formula & system & method & remark & intrinsic activation energy of the surface step, from the adsorbed reactant [eV] \\
\hline
reaction Ir(C2H4)2(Cp)* → Ir(C2H4)2* + (Cp)* on Ir(111) precovered with 5.6 NH per nm² & simulation cell of 1.61 nm² in the surface plane & rev-vdW-DF2 & this method missed its lab check on clean surfaces' barriers; the layer rearranges into a lower form than its reference; counts from the reactant's rearranged layer; the search may have missed a lower arrangement of the layer; a lower path, on which other bonds change too, may exist; the saddle is mainly another motion than the bond's breaking & 1.81 \\